[r²SCAN] PbIn2S4 [Pnma, orthorhombic], (001) facet, top layer S, then PbS, from the bulk band edges: electron affinity = 4.39 eV
[r²SCAN] Li8PtO6 [R-3, rhombohedral], (10-11) facet, top layer Li, then O, from the bulk band edges: electron affinity = 1.15 eV
[r²SCAN] CdZn3S4 [P-43m, cubic], (110) facet, top layer S, then 2 Zn, from the bulk band edges: electron affinity = 4.09 eV
[r²SCAN+U] Ba4MnTaO8 [Cmmm, orthorhombic], (010) facet, top layer Ba2O2, then MnTaO4, from the bulk band edges: electron affinity = 1.01 eV
[HSE] K2NaMoF6 [Fm-3m, cubic], (100) facet, top layer half a layer of K2F2, then NaMoF4, from the bulk band edges: electron affinity = -0.25 eV
[r²SCAN] Sr2(O2)F2 [C2/m], (001) surface, ending in F over Sr, from the bulk band edges: electron affinity = 1.35 eV
[HSE] gittinsite (CaZrSi2O7), (001) facet, top layer half a layer of O, then Si, from the bulk band edges: electron affinity = 4.74 eV
[HSE] AgHg2BS4 [Pmn21, orthorhombic], (110) facet, top layer Ag, then S, from the bulk band edges: electron affinity = 4.31 eV
[r²SCAN] SrSbAsO6 [P312], (10-10) surface, ending in 2 O over As, from the bulk band edges: electron affinity = 4.99 eV
[r²SCAN+rVV10] Cu2CdGeTeSe3 [Cm, monoclinic], (20-1) facet, top layer Ge, then CdSe2, from the bulk band edges: electron affinity = 4.96 eV
[HSE] Sr(VO)2(AsO4)2 [P212121, orthorhombic], (011) facet, top layer OAs (out of OAs2), then 2 O (out of O5As) and OAs, from the bulk band edges: electron affinity = 4.82 eV
[HSE] CoSi3P3 [P21, monoclinic], (001) facet, top layer Si, then SiP, from the bulk band edges: electron affinity = 3.61 eV
[r²SCAN+U] SrNiRuO6 [C2], (021) surface, ending in O over O and Ni, from the bulk band edges: electron affinity = 5.79 eV
[HSE] MgB4O7 [Cmcm, orthorhombic], (210) facet, top layer O (out of B3O6), then BO, B2O3 (out of B3O6), Mg, BO3 (out of B3O6), BO, B3O5 (out of B3O6) and Mg, from the bulk band edges: electron affinity = 0.54 eV
[HSE] CsSeCN [Pnma, orthorhombic], (100) facet, top layer Se, then CsC, from the bulk band edges: electron affinity = 1.02 eV
[HSE] Sr2Fe3O3Se2 [Pbam], (110) surface, ending in half a plane of Fe over Se, from the bulk band edges: electron affinity = 2.06 eV